Simulation summary

Compound; Space group; Case; Theory; Remark; Result
bixbyite In2O3; Ia-3; Mg on In's site next to a vacancy of O, charge +2, spin 1/2, on the In site with 6 O at a mean 2.19 Å, about C1 symmetry, nucleus: O with 1 Mg at 2.03 Å and 2 In at 2.26 to 2.27 Å, with the most spin; r2SCAN on HSE06 geometries; -; "¹⁷O nuclear quadrupole coupling e²Qq/h -8.78 MHz; Voronoi spin population of the atom 0.556 electrons"
a-In–Ga–Zn–O with cation ratio In:Ga:Zn = 2:1:1; -; "H atom (neighbours Ga at 1.74 Å (which has 4 O), In at 1.89 Å (4 O); nearest O at 2.45 and 2.48 Å; H at 2.11 Å) at an O vacancy holding two H (charge +1; as two H on metals; the missing O was bonded to 1 In, 1 Ga and 2 Zn; nearest metals In at 1.8 Å, Zn at 2.2 Å, Zn at 2.2 Å, Ga at 2.3 Å and Zn at 3.5 Å)"; HSE06 on r2SCAN geometries; "a learned potential made the glass; the structure isn't a minimum in HSE06; this form is never the stable one in HSE06"; "¹H Fermi contact hyperfine coupling 443 MHz; ¹H A-tensor principal value (smallest by absolute value) 439 MHz; ¹H hyperfine interaction along the principal axis of second-strongest coupling 442 MHz; ¹H hyperfine coupling tensor principal component (largest in magnitude) 446 MHz"